DFT results

NH2/NH-terminated amorphous Si3N4 (4.3 NH2/nm², 4.3 NH/nm²), reaction Mo(CO)6 → MoC6O6(NH2)* (in which the surface's Si-N bond parts, with what it took from the surface in brackets) at a full inhibitor layer of HCOOH (bound by HCOOH + NH2* → CHO2* + NH3; 4.3 per nm²), less one molecule per cell,, supercell area of 1.16 nm² | HSE06-D3(BJ)//r²SCAN+rVV10 (remark: not checked against measurements; its edge-sharing tetrahedra may be unusually reactive; one patch of a glass that a learned potential made; the slab has a lower form) | ΔE_rxn (separated reactants → adsorbed products) -0.88 eV
hydroxylated ZrO2 (monoclinic) (001), 7.5 bridging OH/nm^2, reaction O-H* + AlMe2Cl → O-AlMeCl* + CH4 (first ligand exchange), surface supercell of 1.07 nm² | HSE06-D3(BJ)//r²SCAN+rVV10 (remark: r2SCAN+rVV10 missed its lab check on barriers) | activation energy with respect to the adsorbed reactant 0.78 eV | TS energy vs. separated reactants -1.57 eV | reverse activation energy from the adsorbed products 1.03 eV
Tl11Cd2Rb5 (Amm2), r²SCAN geometry, a < c < b setting | HSE06 + Boltzmann transport with a constant relaxation time (remark: the same calculation in r2SCAN missed its lab check on Hall coefficients for a constant mean free path; it may really have a gap in this method; may not be converged; so anisotropic that a polycrystal's value can lie far from the mean; numerically unsure, as it hardly conducts in one direction) | ordinary Hall coefficient for B ∥ a and ω_cτ ≪ 1 at 295 K (R_H < 0 for electrons) 80.9 ×10⁻¹⁰ m³/C | weak-field ordinary Hall coefficient at 295 K with the magnetic field along the b axis 37.4 ×10⁻¹⁰ m³/C | low-field ordinary Hall coeff. (295 K, B ∥ c, n-type negative) 45.1 ×10⁻¹⁰ m³/C | ordinary Hall coefficient R_0 in the weak-field limit at 295 K, averaged over directions (negative for electron-like carriers) 54.5 ×10⁻¹⁰ m³/C
Be12Pd (I4/mmm) | r2SCAN meta-GGA | cell parameter a 7.257 Å | unit-cell edge length c 4.182 Å; vs expt.: a = 7.271, c = 4.251 Å (ThMn12 type)
hydrogenated amorphous SiCN with 39 atomic percent hydrogen (simulated as Si36N22C28H54), reaction Si-C + HBr → Si-Br + H-C of one molecule with one Si-C bond, at one 1.89 Å bond picked for a low transition state, with the attacked Si bonded to 1 H, 2 N and 1 C, and the leaving C to 1 H and 3 Si at angles of 99°, 112° and 124° to the bond, before the molecule comes | r²SCAN+rVV10 (remark: the glass is a bond-switching model) | net Bader charge of the silicon atom under attack 2.89 e | net Bader charge on the departing C -2.05 e
non-crystalline SiO2 with free OH at an areal density of 1.4 nm⁻², etch step (*O)3Si(OH) + HF(g) + H2O(g) → (*O)3SiF + H2O(g) + H2O(g) (HF replacing OH, with H2O as the proton's relay), four-coordinate Si site, Si-O = 1.62/1.64/1.64/1.66 Å in the initial state, 1.62 Å bond dissociates, 1.45 nm² periodic cell | RPBE//r²SCAN+rVV10 (remark: not checked against measurements; one patch of a glass that a learned potential made; one site of one small amorphous model; other bonds change too; the surface is metastable, as it has a lower form) | reaction energy from separated reactants to separated products -0.46 eV | reaction energy from separated reactants to adsorbed products -0.21 eV | energy change on desorption of both gaseous product molecules -0.25 eV
ZnGaInO4 (P2/m), V_In center, Ga and Zn ordered in rows, charge 0, spin 1/2, on the In site with 6 O at a mean 2.19 Å, about C1 symmetry, nucleus: In with 6 O at 2.08 to 2.39 Å, 3.13 Å from the atom with the most spin | r²SCAN on HSE06 geometries (remark: the state is in doubt; the isotropic part lacks core polarization) | A_iso(¹¹⁵In) -28.0 MHz | ¹¹⁵In anisotropic HF coupling A_aniso (A∥ = A_iso + 2A_aniso) -0.56 MHz
dimer-reconstructed Si(100)-(2×1) surface with each dimer atom capped by one H, etch step H2O2(g) → H2O (near the surface, with no covalent bond to it) + O (on the site's own Si and its neighbour Si), with the surface's Si-Si (the named bond) parted (the first reaction of H2O2 near the Si-Si dimer bond of (*O)(*Si)(*SiH)SiH; O inserted in one of its back bonds), cell area 1.18 nm² | r²SCAN+rVV10 | zero-point energy contribution to the activation energy from the adsorbed state -0.05 eV | ZPE correction to the transition-state energy (vs. separated reactants) -0.01 eV | zero-point energy contribution to the adsorption energy prior to reaction 0.05 eV | zero-point energy correction to the reaction energy, from separated reactants to product 0.05 eV
clean Ru(0001), band of the symmetric Ru-O stretch of OH bonded to three Ru (mixed with the skeletal bend at Ru bonded to O and 9 Ru; one mode per cell) at the reacting site after the step H2O → OH* + H* (H2O dissociates at a bond to H), simulation cell of 1.0 nm² | rev-vdW-DF2 (remark: not checked against measurements; the product may have lower forms) | per-cell infrared absorption intensity for light polarized normal to the surface 2.0 km/mol
(10-14) facet of NiCl2, reaction Ni(tfac)* + Cl* + Htfac(g) → Ni(tfac)2* + HCl(g) (tfac = trifluoroacetylacetonate) at a top Ni atom (originally bonded to 5 Cl), cell area 1.44 nm² | ωB97M-V//r²SCAN+rVV10 (remark: not checked against measurements) | reaction energy of the ligand's uptake 0.10 eV
non-crystalline In–Ga–Zn oxide with [In]:[Ga]:[Zn] = 3:1:1, Zn atom (neighbours O at 1.94, 2.01 and 2.05 Å; H at 1.64 Å; nearest metal In at 3.10 Å; 1.64 Å from the defect) at an O vacancy holding one H (charge -1; as H on metal; the missing O was bonded to 2 In and 2 Zn; nearest metals Ga at 1.6 Å, In at 1.6 Å, Zn at 2.1 Å, Ga at 3.2 Å and Zn at 3.4 Å) | LAK ΔSCF on r²SCAN geometries (remark: not checked against measurements; a learned potential made the glass; it may ionize in a larger cell; metals trap two of the electrons, and in HSE06 such forms are almost never as stable as charge +1; without the cell's charged background, about 0.2 eV higher per unit of positive charge) | ΔBE(Zn 2p) relative to the Zn mean in the defect-free film -0.22 eV
reaction (EtCp)* → cyclo[C(CHCH3)CHCHCHCH]* + H* on Al/Ni-terminated NiAl(110) | harmonic transition-state theory on optB88-vdW//rev-vdW-DF2 (remark: the same calculation in rev-vdW-DF2 missed its lab check on barriers) | log10 of the forward rate constant in s⁻¹ at 200 °C 5.5 | log10 of the forward rate constant in s⁻¹ at 300 °C 6.8 | log10 of the forward rate constant in s⁻¹ at 400 °C 7.7 | 300 °C reverse rate constant per site at unit coverages, log10(k/s⁻¹) 7.7
wurtzite BeO alloyed with Mg at 16.7% of the cation sites, zero stress, one Be40Mg8O48 special quasirandom structure (SQS) | r²SCAN+rVV10 | effective number of nearest neighbors of Be 3.9 | mean bond distance of Be to its bonded neighbours 1.660 Å | effective number of nearest neighbors of Mg 4.0 | mean bond distance of Mg to its bonded neighbours 1.898 Å | effective number of nearest neighbors of O 3.7 | mean bond distance of O to its bonded neighbours 1.676 Å
gas-phase dissociative electron attachment e⁻ + Rh(Me-amd)2 → Rh(Me-amd)⁻ + Me-amd, Me-amd: N,N'-dimethylacetamidinato | B2GP-PLYP-D3(BJ)//ωB97X-D3(BJ) (remark: not checked against measurements; a ground state's spin is unsure) | reaction threshold energy from thermochemistry at 0 K 3.84 eV
TaB (Cmcm), DFT-r2SCAN optimised structure, c_0 < a_0 < b_0 | DFT (PBEsol) | v_F (Fermi-surface average) 7.48 ×10⁵ m/s
Al adatom on Li-terminated L12 Al3Li(100), top atoms rearranged into the most stable geometry found in the bulk-terminated surface cell | r2SCAN meta-GGA (remark: not checked against measurements; its lowest form is Al on Li's site plus Li adatom; may not be converged with the cell's size; this form of the face wouldn't be stable in equilibrium) | ν_HTST 280 THz | magnitude of the imaginary frequency at the transition state 2.2 THz
a-HfO2 with a surface OH coverage of 6.7 per nm², reaction Ti(NMe2)4 → Ti(NMe2)3* + NMe2* (Ti(NMe2)4 = tetrakis(dimethylamido)titanium), supercell area of 1.19 nm² | HSE06-D3(BJ)//r²SCAN+rVV10 (remark: not checked against measurements; one patch of a glass that a learned potential made) | ΔE_rxn (separated reactants → adsorbed products) -0.78 eV
the reaction MoO2Br2* + Zn* → MoO2Br* + ZnBr* on Mo(110) | r²SCAN+rVV10//rev-vdW-DF2 (remark: this method puts whole depositions too far uphill) | reaction energy at infinite separation of the adsorbed species 0.40 eV
Al on the Hf sublattice paired with a missing O atom at the 180° ferroelectric domain wall on (010) in polar orthorhombic (Pca2₁) HfO2, tetragonal mode preserved across the wall, polar layers in registry, charge state +1, defect pair at (0, 0, 0) and (0.25, -0.25, -0.25) in the nonpolar parent cell, 3-fold coordinated O site, one pair per 53 Å² of wall, wall motion with O remaining inside its cation tetrahedron | LDA on r²SCAN+rVV10 geometries (remark: not checked against measurements) | activation energy for motion of an equal area of pristine domain wall 0.191 eV
SiClF2 adsorbed on Si-terminated C54-TiSi2(111) | rev-vdW-DF2 | shortest Si-Ti distance (adsorbate Si, surface Ti) 2.62 Å | shortest adsorbate-surface Si-Si bond length 2.90 Å | longest intra-adsorbate F-Si bond length 1.63 Å | Si–Cl bond distance in the adsorbate 2.12 Å
Cu adatom on Ni(2 ML)/Cu(111), pseudomorphic | transition-state theory on r²SCAN+rVV10 with PBEsol's prefactor (remark: not checked against measurements; the added element's arrangement is assumed; only a scale, as the barrier is under 3 kT) | hop frequency per pathway in the easiest direction at 100 °C 1.6e+11 s⁻¹ | hop frequency per pathway in the easiest direction at 250 °C 3.4e+11 s⁻¹ | hop frequency per pathway in the easiest direction at 400 °C 5.1e+11 s⁻¹
second transition state in the aqueous cleavage of the Si-N bond of Si(OH)3-N(SiH3)2 (a cluster model of silicon nitride) by water (helped by ethylenediamine), 3 further explicit waters, etchant at 1 mol/L, associative path; at this point: H transfer | ωB97M-V/SMD//B3LYP-D4 | Wiberg bond order between the central Si and the leaving N 0.43 | IAO net charge q(Si) of the central atom 1.82 e | IAO atomic charge on the departing N atom -1.20 e
CdTe (F-43m), substitutional Sb on the Te site at a perfect screw dislocation, Burgers vector 1/2⟨110⟩, line along ⟨110⟩, core structure: shuffle set, in the middle of a six-membered ring, one defect per 18.5 Å of line | r2SCAN meta-GGA (remark: this method missed its lab check in Si; the core shifts or is rebuilt, so it depends on the defects' spacing) | binding energy to the dislocation (positive = attractive) for a mid-gap Fermi level, charge state +1 at the core and -1 in the bulk 0.17 eV | binding energy to the dislocation in charge state +1 (positive = attractive) 1.18 eV | binding energy to the dislocation in charge state 0 (positive = attractive) 0.37 eV | binding energy to the dislocation in charge state -1 (positive = attractive) 0.10 eV
HfZrO4 (Pc), interstitial O, polar orthorhombic phase, Hf and Zr in alternate (001) planes, charge -1, spin 1/2, about C1 symmetry | HSE06 hybrid DFT (remark: this charge is never the stable one) | spin population summed over all Hf atoms 0.01 electrons | spin population summed over all O atoms 1.01 electrons | spin population summed over all Zr atoms -0.02 electrons
bare cubic TaN(100), distorted, surface Ta atom (bonded to 5 N, and to Cl of the adsorbate; 0.6 Å below the adsorbate-free surface's top heavy atom; one of 2 alike) beside reacted SiH2Cl2 (split into ClH2Si (on Ta) and Cl (on Ta)), coverage 0.65 per nm² | r²SCAN ΔSCF on r²SCAN+rVV10 geometries (remark: its lab check passed, but had no case like this; the thin slab distorts; the surface is metastable, as it has a lower form; the slab is probably too thin, so it may be 0.4 eV off; its calibration, in a metal, may not carry over; other products may be lower) | binding energy of the Ta 4f7/2 photoemission line (zero at the Fermi level, calibrated using one measured line) 23.95 eV
amorphous In-Zn oxide (In:Zn = 1:3), Zn atom (neighbours O at 1.99, 1.99 and 1.99 Å; H at 1.62 Å; nearest metal Zn at 2.91 Å; 1.62 Å from the defect) at interstitial H (charge -1; as H on metal; nearest metals Zn at 1.6 Å, Zn at 1.8 Å, In at 2.2 Å, Zn at 2.6 Å and Zn at 3.4 Å) | r2SCAN meta-GGA (remark: not checked against measurements; a learned potential made the glass; usually not the lowest form at this charge; includes a lasting rearrangement of the glass; without the cell's charged background, about 0.2 eV higher per unit of positive charge; with the core hole its sign may differ) | initial-state Zn 1s core-level shift (CLS) from the mean Zn binding energy in the defect-free film 0.53 eV | Zn 1s binding energy shift without final-state effects, relative to the same atom in the absence of the defect 0.28 eV
NiSi (Pnma), MnP structure, setting with c > a > b, under uniaxial compressive stress along [001] | DFT (PBEsol) (remark: not checked against measurements; the functionals may not fail in the same way; not well converged with the k-mesh, so an early peak may not be real) | compressive σ_ideal (Cauchy stress, first peak) 7.56 GPa | compressive engineering strain at peak stress 7.4 %
isolated P⁰–Tl⁰ atom pair, lowest potential curve found, separated-atom asymptote set to zero | scalar-relativistic PBE0 (remark: not checked against measurements) | V(r = 0.6 Å) 992.1 eV | V(r = 0.7 Å) 597.2 eV | V(r = 0.8 Å) 363.9 eV | V(r = 0.9 Å) 223.5 eV
non-crystalline In–Ga–Zn oxide with [In]:[Ga]:[Zn] = 3:1:2, O atom (bonded to 1 In, 1 Ga and 1 Zn; 3.92 Å from the defect) at an O vacancy holding one H (charge -1; as H on metal; the missing O was bonded to 3 In; nearest metals In at 1.5 Å, In at 2.2 Å, Ga at 2.5 Å, In at 2.7 Å and In at 3.5 Å) | LAK on r²SCAN geometries (remark: such values missed their lab check; a learned potential made the glass; it may ionize in a larger cell; metals trap two of the electrons, and in HSE06 such forms are almost never as stable as charge +1; includes a lasting rearrangement of the glass) | ¹⁷O quadrupole coupling constant (C_Q) 4.88 MHz
H atom transfer from adsorbed AlH(CH3)Br to the Al-terminated Al3Ti(110) surface, leaving Al(CH3)Br* | harmonic transition-state theory on rev-vdW-DF2 (remark: this method missed its lab check on barriers) | log10 of the forward rate constant in s⁻¹ at 200 °C 11.8 | log10 of the forward rate constant in s⁻¹ at 300 °C 12.0 | log10 of the forward rate constant in s⁻¹ at 400 °C 12.2 | 300 °C reverse rate constant per site at unit coverages, log10(k/s⁻¹) 11.8 | log10 of the reaction probability per gas-surface collision at 300 °C 0.0
LaCl2(OH2) + Cl⁺ + 2e⁻ channel in the electron ionization of gas-phase LaCl3(OH2) | PBE0-D3(BJ)//ωB97X-D3(BJ) (remark: not checked against measurements) | reaction threshold energy from thermochemistry at 0 K 18.42 eV
isolated MgO(210) slab of 26 cation planes built from the B1 (Fm-3m) phase, bare surfaces | r²SCAN+rVV10 (remark: this method missed its lab check) | expansion (+) or contraction (−) of the 7–8 cation layer spacing relative to bulk (numbering starts at the outermost layer, both faces averaged) 0.1 % | expansion (+) or contraction (−) of the 8–9 cation layer spacing relative to bulk (numbering starts at the outermost layer, both faces averaged) -0.2 % | expansion (+) or contraction (−) of the 9–10 cation layer spacing relative to bulk (numbering starts at the outermost layer, both faces averaged) 0.2 % | expansion (+) or contraction (−) of the 10–11 cation layer spacing relative to bulk (numbering starts at the outermost layer, both faces averaged) 0.0 % | expansion (+) or contraction (−) of the 11–12 cation layer spacing relative to bulk (numbering starts at the outermost layer, both faces averaged) 0.0 % | expansion (+) or contraction (−) of the 12–13 cation layer spacing relative to bulk (numbering starts at the outermost layer, both faces averaged) 0.0 %